crystal, symmetry, functional, density of states within about 0.2 eV of the Fermi level [states/eV per atom], mean Fermi velocity [10⁵ m/s]
AlPb, "R-3m, No. 166", GGA-PBE, 0.474, 12.34